crystal  system  method  remark  log10(k_f/s⁻¹) with zero-point energy correction at 125 °C  log10(k_f/s⁻¹) with zero-point energy correction at 400 °C
V_N defect in the interface region of Al2O3 on Al0.25Ga0.75N(0001)  0.9 Å into the Al0.25Ga0.75N from interface 2, the N face, (000-1), of Al0.25Ga0.75N against Al2O3, total charge +2, reaction: H in the N vacancy → the vacancy + H on a nearby anion  HSE06 + transition-state theory with a kT/h prefactor  one path at one site in one model; not checked against measurements  -11.6  -1.3